Calculated properties

amorphous SiO2 with 4.1 OH per nm², reaction O-H* + Ru(cymene)(chd) → O-Ru(cymene)(chd·H)* (Ru(cymene)(chd) = (1,3-cyclohexadiene)(p-cymene)ruthenium) at a full inhibitor layer of acetic acid (bound by AcOH + OH* → C2H3O2* + H2O; 3.4 per nm²), less one molecule per cell,, 1.45 nm² cell | rev-vdW-DF2//r2SCAN+rVV10 (remark: not checked against measurements; one patch of a glass that a learned potential made; the slab has a lower form) | energy of the adsorbed products relative to the separated reactants: -0.13 eV
dissociation of adsorbed SiCl2 into SiCl* and Cl* on Si-terminated Mo3Si(110) | rev-vdW-DF2 (remark: not checked against measurements) | reaction energy for separately adsorbed reactants and products: 0.01 eV
decomposition of chemisorbed or physisorbed CH2C to surface-bound CHC and H on Co/Si-terminated CoSi(100) | RPBE//rev-vdW-DF2 (remark: not checked against measurements) | reaction energy for separately adsorbed reactants and products: 0.52 eV
the reaction AlCl3I* → AlCl2I* + Cl* on Al-terminated θ-CuAl2(001) | RPBE//rev-vdW-DF2 (remark: this method puts whole depositions too far uphill) | reaction energy for separately adsorbed reactants and products: -0.33 eV
reaction Al(CH3CH(CH2)CH3)2(CH3)* → Al(CH3CH(CH2)CH3)2* + CH3* on Al-terminated Al3Ta(110) | RPBE//rev-vdW-DF2 (remark: this method puts whole depositions too far uphill; a bond is so stretched that an adsorbate may be little more than its pieces) | reaction energy for separately adsorbed reactants and products: 0.04 eV
reaction Ru(dmbd)* + O* → Ru(CH3C(CH)C(CH2)CH3)* + OH* on Ru(10-15), dmbd: 2,3-dimethylbutadiene | optB88-vdW//rev-vdW-DF2 (remark: this method puts whole depositions too far uphill) | reaction energy for separately adsorbed reactants and products: 0.27 eV
CH3CH2CH2CH3* → CH3CH2CH2CH2* + H* on Rh(111) | r2SCAN+rVV10//rev-vdW-DF2 (remark: not checked against measurements; the slab's lower magnetic state isn't used) | reaction energy for separately adsorbed reactants and products: -0.04 eV
bare anatase TiO2(001), etch step *Ti + *OH + HF(g) → *Ti-F + H2O(g) (HF turning OH into H2O; once the site has reacted with 1 HF), 1.28 nm² cell | RPBE//r2SCAN+rVV10 (remark: not checked against measurements) | energy change of reaction, separated reactants to products after desorption: 0.02 eV | reaction energy ΔE = E(separated products) − E(separated reactants), best site found: -0.36 eV
the reaction Al(C2H5)Cl2* → Al(C2H5)Cl* + Cl* on Al/Sc-terminated Al3Sc(111) | rev-vdW-DF2 (remark: this method puts whole depositions too far uphill) | reaction energy for separately adsorbed reactants and products: -0.18 eV
CH2CO* → CHCO* + H* on Pt(111) | RPBE//rev-vdW-DF2 (remark: not checked against measurements) | reaction energy for separately adsorbed reactants and products: 0.08 eV
the reaction CHCHCHO* → CCHCHO* + H* on Cu(111) | r2SCAN+rVV10//rev-vdW-DF2 (remark: not checked against measurements) | reaction energy for separately adsorbed reactants and products: 0.29 eV
dissociation of adsorbed SiCl3I into SiCl2I* and Cl* on Si-terminated t-WSi2(112) (tetragonal) | optB88-vdW//rev-vdW-DF2 (remark: not checked against measurements) | reaction energy for separately adsorbed reactants and products: -1.57 eV
dissociation of adsorbed RuHF4 into RuF4* and H* on Al-terminated RuAl(100) | rev-vdW-DF2 (remark: this method puts whole depositions too far uphill) | reaction energy for separately adsorbed reactants and products: -0.23 eV
SiCH3* → CH3* + Si* on Mo(110) | RPBE//rev-vdW-DF2 (remark: not checked against measurements) | reaction energy for separately adsorbed reactants and products: 0.34 eV
reaction acac* → CH3C(CH)O* + CH3CO* on Al/Rh-terminated RhAl(110), acac: acetylacetonate | r2SCAN+rVV10//rev-vdW-DF2 (remark: not checked against measurements) | reaction energy for separately adsorbed reactants and products: -0.03 eV
the reaction (CH3)3CN* → CH3C(CH2)(CH3)N* + H* on W(110) | r2SCAN+rVV10//rev-vdW-DF2 (remark: not checked against measurements) | reaction energy for separately adsorbed reactants and products: -0.48 eV